First-principles data

crystal	system	theory	remark	d_min(O–Al) [Å]	distance from O to its farthest bonded Al neighbor [Å]
hydroxylated (0001) surface of α-Al2O3 with OH coverages of 5.1 nm⁻² (terminal) and 5.1 nm⁻² (bridging)	surface O atom (bonded to 3 Al; 2.3 Å below the adsorbate-free surface's top heavy atom) beside the adsorbed product of the step O-H* + ZrCp(NMe2)3 → O-Zr(C5H5)(NMe2)2* + HNMe2, 0.73 nm⁻² coverage	r²SCAN+rVV10	the product may have lower forms	1.72	1.89